[r2SCAN+rVV10] amorphous Al2O3 with 7.2 F per nm², reaction RuCp2 → Ru(C5H5)* + C5H5* (RuCp2 = bis(cyclopentadienyl)ruthenium), 1.11 nm² cell (remark: a structure isn't fully relaxed; one patch of a glass that a learned potential made; the slab has a lower form): Ru-F distance in the product between the atoms that were meant to bond = 2.44 Å, d_C-Al (new bond, product state) = 2.07 angstrom